Computed values

formula & symmetry & system & method & remark & result \\
\hline
(001) face of monoclinic HfO2, reconstructed while bare and then modified by replacing O with 2 F at 2.8 per nm² & - & recoil ejection of Hf from the surface, Hf pushed directly away from the surface along its normal, 4 Hf-O and 2 Hf-F bonds holding it, 1.21 Å beneath the uppermost atom, 1.06 nm² cell at 0 K & DFT-r2SCAN & not checked against measurements & unrelaxed removal energy of neutral Hf (all atoms fixed) 25.53 eV \\
amorphous In-Ga-O with In:Ga = 1:2 & - & 24 In atoms, pristine structure from quench run 4 & HSE06 on r2SCAN geometries & such values missed their lab check, which had only other elements; a learned potential made the glass & average magnitude of the ¹¹⁵In quadrupole coupling constant C_Q over all In atoms 217 MHz; mean indium-115 quadrupolar coupling magnitude C_Q for the 10 atoms with 5 oxygen nearest neighbours 224 MHz; mean indium-115 quadrupolar coupling magnitude C_Q for the 13 atoms with 6 oxygen nearest neighbours 210 MHz \\
orthorhombic Si2N2O & No. 36 & bismuth atom occupying a silicon lattice site, M_tot = 1 μ_B at q = -2, M_tot = 0 μ_B at q = -3, metastable state at q = -2 & DD-r2SCAN & it has rearranged away from the named sites; one charge is never the lowest (negative U); the same atoms are lower as another defect; such values missed their lab check & relaxation energy in charge state -2, from the equilibrium geometry of charge state -3 1.29 eV; relaxation energy in charge state -3, from the equilibrium geometry of charge state -2 1.81 eV \\
CNH* → NH* + C* on Al/Ru-terminated RuAl(110) & - & - & harmonic transition-state theory on RPBE//rev-vdW-DF2 & - & log10 of the forward rate constant in s⁻¹ at 200 °C -0.5; log10 of the forward rate constant in s⁻¹ at 300 °C 1.7; log10 of the forward rate constant in s⁻¹ at 400 °C 3.2; log10 of the reverse rate constant in s⁻¹ at 300 °C, per site at unit coverages -0.7 \\
A-type La2O3 & - & defect pair of a missing oxygen atom and a silicon atom occupying a lanthanum lattice site, charge +2, spin 1/2, on the O site with 6 La at a mean 2.73 Å, about Cs symmetry, nucleus: O with 1 Si at 1.65 Å and 3 La at 2.65 to 2.84 Å, 5.35 Å from the atom with the most spin, mean of 2 alike & DFT-HSE06 & - & ¹⁷O principal hyperfine coupling constant (smallest in magnitude) -5.31 MHz; oxygen-17 hyperfine interaction tensor eigenvalue with the middle absolute value -5.46 MHz; oxygen-17 hyperfine interaction tensor eigenvalue farthest from zero -9.24 MHz; core correction A_1c to the ¹⁷O Fermi-contact hyperfine coupling 0.85 MHz \\
diamond (C) & - & defect pair of a substitutional oxygen impurity and a substitutional magnesium impurity, charge -1, spin 1/2, about Cs symmetry, nucleus: C with 4 C at 1.48 to 1.55 Å, 1.48 Å from the atom with the most spin, mean of 2 alike & DFT-HSE06 & - & principal ¹³C hyperfine coupling constant of smallest magnitude -24.4 MHz; ¹³C hyperfine tensor eigenvalue with the second-largest absolute value -27.4 MHz; largest-magnitude principal value of the ¹³C hyperfine tensor -29.1 MHz; core polarisation term of the ¹³C isotropic HFCC 2.91 MHz \\
wurtzite AlN:Mg (6.25% of cation sites) with compensating N vacancies (2.08% of N sites) & - & zero stress, one Al45Mg3N47 SQS supercell, coherent switching path through the planar layered-hexagonal structure & r2SCAN+rVV10 & this method missed its lab check; real films switch at far lower fields & intrinsic E_c from the steepest slope of the path (forward) 26.7 MV/cm; E_c (intrinsic, max. path slope, backward) 26.4 MV/cm \\
gas-phase protolysis Pt(CH3)(NH2)(cod) + NH3 → Pt(NH2)2(cod) + CH4 & - & cod: 1,5-cyclooctadiene & transition-state theory with Eckart tunneling on PBE0-D3(BJ)//ωB97X-D3(BJ) & the same calculation in ωB97M-V missed its lab check on rates & log10 k_HPL at 100 °C (k in cm³/molecule/s) -38.1; log10 k_HPL at 200 °C (k in cm³/molecule/s) -33.3; log10 k_HPL at 300 °C (k in cm³/molecule/s) -29.9; log10 k_HPL at 400 °C (k in cm³/molecule/s) -27.5 \\
hexagonal MoP & No. 187 & sodium atom occupying a molybdenum lattice site, Δμ_i ≤ 0 and vacancy E_f ≥ 0 as the only bounds on the rich limits, no limits from other compounds & PBEsol on r2SCAN geometries & not checked against measurements & heat of solution of bulk sodium at the Mo-rich limit 2.83 eV; heat of solution of bulk sodium at the P-rich limit 1.31 eV \\
LiF(100) & - & reaction Li(acnac)* → Li vacancy + Li(acnac)(g) (acnac = 4-iminopent-2-en-2-olate) at a top Li atom (originally bonded to 5 F), 1.18 nm² cell & HSE06-D3(BJ)//r2SCAN+rVV10 & not checked against measurements & desorption energy (E_des) of the etch product 2.66 eV \\
Langmuir–Hinshelwood step cyclo[CCHCHCH(O)CHCH](a) + O(a) → cyclo[CCCHCH(O)CHCH](a) + OH(a) over Ir(100) & - & - & optB88-vdW//rev-vdW-DF2 & not checked against measurements & reaction energy E_rxn, non-interacting separate adsorbates -0.02 eV \\
ruthenium interstitial in amorphous ZrSiO4 & - & cell average, taking the minimum-energy configuration from each cell & HSE06 on r2SCAN geometries & not checked against measurements; a learned potential made the glass & (4+/3+) CTL above the VBM 1.33 eV; (3+/2+) CTL above the VBM 2.25 eV; (2+/1+) CTL above the VBM 3.03 eV; (1+/0) CTL above the VBM 3.71 eV; (0/1-) CTL above the VBM 4.44 eV \\
free-standing ZrO2 slab (parent phase: monoclinic P21/c, orientation: (-111), cation layers: 6) & - & bare, defects per 44 Å²: 2 Lu on Zr and 1 V_O, dopant position: cation layer 1 (surface) & r2SCAN on r2SCAN+rVV10 geometries & not checked against measurements & Lu doping energy relative to bixbyite Lu2O3 as reactant and monoclinic ZrO2 as product -0.045 eV per Lu; change in E_vac(dopant side) − E_vac(far side) due to doping -0.79 eV \\
gaseous Zr(OMe)4(OMe2)⁻ & - & doublet, in loosely held pieces, anion of: (dimethyl ether)tetramethoxozirconium & ωB97X-D3(BJ) & - & energy of zero-point vibrations 6.466 eV \\
product adduct of the vapor-phase abstraction step W(CH3)6 + NH2 → W(CH2)(CH3)5 + NH3 & - & multiplicity = 2 & ωB97X-D3(BJ) & - & d(C–H) for the bond broken by the reaction 3.58 Å; Mayer bond order of the C–H bond broken in the reaction 0.00; r_N–H (bond formed during the reaction) 1.01 Å; MBO(N–H) for the bond formed during the reaction 0.96 \\
ordered inverse spinel Zn2SnO4 & No. 91 & rhenium atom occupying a tin lattice site & DD-RSH-CAM & - & photoluminescence linewidth at 300 K for recombination of a valence-band hole with the defect in charge state +1 0.75 eV \\
Rh self-diffusion along the coincidence interface of Rh(111) with N-terminated wurtzite AlN(000-1) & - & periodic interface cell with 4:3 surface cells, 30° between the lattices, AlN strain -0.1% × -0.1% & DFT-PBEsol & the same calculation in r2SCAN missed its lab check; an idealized interface & E_vf of Rh 0.63 eV \\
amorphous In-Ga-O with In:Ga = 3:1 & - & O atom (bonded to 3 In and 1 Ga; 2.97 Å from the defect) at an O vacancy (charge 0; the missing O was bonded to 2 In and 1 Ga; nearest metals In at 1.9 Å, In at 2.1 Å, Ga at 2.1 Å, In at 3.4 Å and In at 3.5 Å) & DFT-r2SCAN & not checked against measurements; a learned potential made the glass; it may ionize in a larger cell; with the core hole its sign may differ & initial-state O 1s core-level binding energy shift relative to the O average in the defect-free film 0.31 eV; O 1s binding energy shift in the initial-state approximation, relative to the same atom without the defect 0.27 eV \\
anatase TiO2 & - & missing titanium atom, M_tot = 2 μ_B at q = 0, M_tot = 1 μ_B at q = -1, metastable state at q = 0 & r2SCAN + one-dimensional multiphonon theory with HSE06 coupling & one charge is never the lowest (negative U); one vibration describes it poorly; the host also self-traps holes; from an extrapolated curve; such values missed their lab check badly, and real capture can be far faster & direct NMP hole capture cross section, 300 K, charge state -1 5.8e-16 cm² \\
zincblende GaAs & - & defect pair of a nitrogen atom occupying an arsenic lattice site and a copper atom occupying a gallium lattice site, charge -2, atom: Cu with 1 N at 2.10 Å and 3 As at 2.46 to 2.47 Å, part of the defect & PBEsol ΔSCF on r2SCAN geometries & such values missed their lab check, which had only other elements; one k-point can split like atoms by about 0.3 eV & Cu 2p core-level shift with respect to Cu_Ga in the -2 charge state -0.30 eV \\
the gas-phase protolysis SiFI3 + HI → SiI4 + HF & - & - & CCSD(T)//ωB97X-D3(BJ) & the same calculation in ωB97M-V missed its lab check on activation energies; its basis overbinds saddles with such heavy atoms, so the barrier is probably too low & activation enthalpy at 298 K relative to the separated reactants on the singlet surface 189.8 kJ mol⁻¹ \\
amorphous Ga-Zn-O with Ga:Zn = 2:1 & - & O atom (bonded to 2 Ga and 1 Zn; 3.33 Å from the defect) at interstitial H (charge -1; as H on metal; nearest metals Ga at 1.6 Å, Zn at 1.8 Å, Ga at 3.0 Å, Ga at 3.1 Å and Ga at 3.2 Å) & DFT-r2SCAN & such values missed their lab check; a learned potential made the glass; usually not the lowest form at this charge; includes a lasting rearrangement of the glass; the sign means little, as η is near 1 & C_Q(¹⁷O) 2.94 MHz; η_Q 0.97 \\
diamond cubic Si & - & defect pair of a substitutional tellurium impurity and a substitutional platinum impurity, charge +1, spin 1/2, about Cs symmetry, nucleus: Si with 4 Si at 2.34 to 2.36 Å, 5.92 Å from the atom with the most spin & PBEsol on HSE06 geometries & - & spin-up minus spin-down electron count in the atom's Voronoi cell 0.014 electrons \\
monoclinic ZrO2(-111) hydroxylated to 4.5 bridged OH groups/nm² & - & surface O atom (bonded to H and Zr; accepting an H bond from S; 0.4 Å above the adsorbate-free surface's top heavy atom) beside intact adsorbed BuSH, surface coverage 0.75 nm⁻² & r2SCAN on r2SCAN+rVV10 geometries & at best metastable, as a reacted form is lower; a bond of the surface opens & atoms-in-molecules (AIM) charge on O in the ground state -1.28 e; Bader charge of O with the core hole (hole charge included) -0.80 e \\